Simulation summary

Crystal, System, Theory, Remark, Reaction energy of the ligand's uptake [eV]
fluorinated m-HfO₂(1̄11) with 18.3 F/nm², "reaction Hf(hfac)3* + F* + Hhfac(g) → Hf(hfac)4* + HF(g) at a top Hf atom (originally bonded to 6 F; already out on the surface, 6.3 Å from its lattice site), reconstructed surface, 1.31 nm² cell", RPBE//r2SCAN+rVV10, "not checked against measurements; crowded by its periodic images; the surface has many rebuilt forms, and lower ones may exist; the surface is metastable, as it has a lower form", 1.35